compound, space group, system, theory, remark, quadrupole coupling eQVzz/h of ⁴⁷Ti [MHz]
tetragonal SrTiO3, I4/mcm, "Au on Ti's site, charge -2, spin 1/2, about C1 symmetry, nucleus: Ti with 6 O at 1.84 to 2.09 Å, 3.92 Å from the atom with the most spin", PBEsol on HSE06 geometries, not checked against measurements; this charge is never the stable one; some of the distortion may be the host's own, -25.0